Simulation summary

Within r2SCAN meta-GGA, Al2In2N2PAs (space group P1) is found to have a mean interatomic distance between aluminum and its 2 nearest neighbouring atoms of 1.909 Å.
Al3InN2PAs (space group P1) was studied in r2SCAN meta-GGA, where its mean interatomic distance between aluminum and its 2 nearest neighbouring atoms equals 1.928 Å.